DFT results

| Compound | Symmetry | Case | Functional | Remark | Lowest zone-center optical phonon frequency (negative if imaginary) [cm⁻¹] |
|---|---|---|---|---|---|
| ZnIn<sub>3</sub>AsTe<sub>4</sub> | P1 | - | PET-OMat-S+D3(BJ) (machine-learned potential) | - | 51.38 |
| B20 NiSi | P213 | +1.2% uniaxial strain along [001] | GGA-PBEsol | - | 105.7 |
| BaFeAsO<sub>6</sub> | P312 | - | GGA-PBEsol | not the ground state | 94.24 |
| nickel diarsenide (NiAs<sub>2</sub>) | C2/c | - | LDA | - | 28.78 |